r2SCAN meta-GGA gives monoclinic NaCrSnS4 in Pm an average QTAIM charge of Na of 0.88 e, an average QTAIM charge of Cr of 1.43 e, an average QTAIM charge of Sn of 1.71 e and an average QTAIM charge of S of -1.00 e.
r²SCAN+U+rVV10 gives monoclinic NH4WCl6 in C2/c an average QTAIM charge of N of -1.13 e, an average QTAIM charge of H of 0.49 e, an average QTAIM charge of W of 2.38 e and an average QTAIM charge of Cl of -0.54 e.